Simulation summary

HCOOH adsorbed on fluorinated monoclinic HfO2(001), with 7.6 bridging F per nm², coverage 0.95 per nm², intact; ωB97M-V//r2SCAN+rVV10 (remark: not checked against measurements; one of several forms of this termination; the surface is metastable, as it has a lower form); adsorption energy (negative if bound): -1.53 eV
Ge in place of one Cu atom 4.1 Å below the Cu(111) surface; RPBE on rescaled rev-vdW-DF2 geometries (remark: the same calculation in rev-vdW-DF2 missed its lab check on pure metals); substitution energy (Ge taken from solid Ge, Cu returned to solid Cu): 0.03 eV